With r2SCAN, we obtain for cubic NbBrCl (F-43m) a magnetization M of 0.00 μB per atom.
With r²SCAN+rVV10, we obtain for a (01-12) slab of rhombohedral Pt7Rh2Te8 (platinum rhodium telluride) (R-3m) a work function φ of 4.94 eV.